DFT results

Q: What does ωB97M-V//r2SCAN+rVV10 give for the reaction Zn* + 2 F* + HNMe2(g) → Zn vacancy + ZnF(NMe2)(g) + HF(g) at a top Zn atom (originally bonded to 4 F and 1 O) on fluorinated wurtzite ZnO(10-10) with 11.9 F/nm² (periodic surface cell, 1.34 nm² in area) (remark: r2SCAN+rVV10 missed its lab check on which materials etch; the surface is metastable, as it has a lower form)?
A: The overall reaction energy per atom removed is 3.26 eV.

Q: What does ωB97M-V//r2SCAN+rVV10 give for N,N'-diisopropyl-N'',N''-dimethylguanidine adsorbed on α-cristobalite SiO2(101) with 4.9 single silanols per nm² (coverage 0.61 per nm², reacted: C9H22N3 (with H from the surface, unbound)) (remark: the same calculation in r2SCAN+rVV10 missed its lab check; other products may be lower)?
A: The reactive adsorption energy from the gas (negative if exothermic) is -1.48 eV.

Q: What does CCSD(T)//ωB97X-D3(BJ) give for gas-phase RuOCl2 fragmenting into RuOCl and atomic chlorine (remark: not checked against measurements; some of this molecule's thresholds have a large triples correction; a ground state's spin is unsure; spin-contaminated)?
A: The bond dissociation energy at 0 K is 3.60 eV.

Task: estimate the r2SCAN+rVV10 result for antipolar orthorhombic (Pbca) HfO2 with Si on 6.25% of the cation sites, with the dopants filling adjacent cation planes in turn, normal to the polar phase's c axis (fully relaxed Hf30Si2O64 supercell) (remark: not checked against measurements).
Answer: shortest edge of the pseudocubic cell 4.985 Å, middle edge of the pseudocubic cell 5.043 Å and longest edge of the pseudocubic cell 5.233 Å

Q: What does CCSD(T)//ωB97X-D3(BJ) give for the reaction TiCl3(OH)(g) + e⁻ → TiCl3(g) + OH⁻(g) (remark: not checked against measurements; some of this molecule's thresholds have a large triples correction)?
A: The thermochemical threshold energy at 0 K is 2.76 eV.

Q: What does HSE06 on r2SCAN geometries give for an additional iridium atom in the amorphous Si3N4 matrix (charge state +1, EF at midgap, averaged over the lowest-energy site of each cell) (remark: not checked against measurements; a learned potential made the glass; the guest binds to a flaw of the glass in some cells)?
A: The solution energy (against a free Ir atom) is -4.00 eV.

Task: estimate the r2SCAN+rVV10 result for the reaction thiophene → C4H3S* + H* (by C-H scission) on bare W(110) (1.13 nm² cell) (remark: not checked against measurements).
Answer: reaction energy (from the separated reactants to the adsorbed products) -3.32 eV

Task: estimate the RPBE ΔSCF on r2SCAN+rVV10 geometries result for a C atom (bonded to 3 H and Si; one of 3 alike) of intact adsorbed SiMe3(OMe) on bare (111)-oriented iridium surface (at a coverage of 0.98/nm²) (remark: not checked against measurements).
Answer: core-level C 1s binding-energy shift (relative to C bonded to 3 H and Si in gaseous SiMe3(OMe), after adding the adsorbate-free surface's work function) -0.86 eV

Task: estimate the r2SCAN+rVV10 result for the band of the twist of SiH2 bonded to Ge and Si (mixed with the rock of SiH3 bonded to Si; one mode per cell) at the reacting site after the step Si2H6(g) → Si2H5* + H* (at neighbouring atoms of two dimers in one row (bare Si and bare Ge)) on clean 2×1-reconstructed Si(001) surface (computational cell 2.4 nm² in area) (remark: the product may have lower forms).
Answer: harmonic wavenumber 669 cm-1 and harmonic wavenumber with D in place of H 490 cm-1

Task: estimate the DFT (r2SCAN) result for ZrO2 in the tetragonal P42/nmc structure with Cr replacing 12.5% of the cations, charge-balanced by vacancies on 3.12% of the O sites (cell and ions relaxed to zero stress, single Zr28Cr4O62 SQS cell) (remark: the same calculation in r2SCAN+rVV10 missed its lab check; the tetragonal cell is distorted, and is tetragonal only on average).
Answer: mean static permittivity (at fixed strain) 29.6, lowest principal static permittivity (at fixed strain) 23.3, middle principal static permittivity (at fixed strain) 27.8 and highest principal static permittivity (at fixed strain) 37.8

Task: estimate the r2SCAN+rVV10//rev-vdW-DF2 result for Ti(HCl)(NH2)Cl* dissociation into Ti(NH2)Cl* and HCl* on the N/Ti-terminated TiN(100) surface (remark: the same calculation in rev-vdW-DF2 missed its lab check; freeing the products takes more than this barrier; a reactant or product has no intact minimum; further bonds break past the saddle).
Answer: activation barrier from the adsorbed reactant 0.05 eV

Q: What does B2GP-PLYP-D3(BJ)//ωB97X-D3(BJ) give for gas-phase IrOBr fragmenting into IrBr and atomic oxygen (remark: not checked against measurements)?
A: The bond dissociation energy at 0 K is 5.48 eV.

Q: What does LAK give for MnP-type PtGe (Pnma) (r2SCAN structure, axes b < a < c)?
A: The mean Fermi velocity is 8.02 ×10⁵ m/s.

Q: What does RPBE give for sulfur impurity at the (10-12)[1-210] symmetric tilt boundary in hexagonal close-packed ruthenium (0.69 nm² per solute atom) (remark: only its sign in r2SCAN was checked against measurements)?
A: The Rice-Wang change in the work of separation per solute atom (negative if embrittling) (solute left where the cleavage finds it) is -1.48 eV.

Q: What does CCSD(T)//ωB97X-D3(BJ) give for the gas-phase dissociative electron attachment e⁻ + BClI2 → BI2 + Cl⁻ (remark: not checked against measurements)?
A: The thermochemical threshold energy at 0 K is 1.35 eV.

Q: What does r2SCAN with semicore states give for an O atom (bonded to 2 In and 2 Ga at 1.85 to 2.43 Å) in am-InGaZnO4 (defect-free, melt-quenched sample 6) (remark: such values missed their lab check; a learned potential made the glass)?
A: The quadrupole coupling C_Q of ¹⁷O is 3.35 MHz.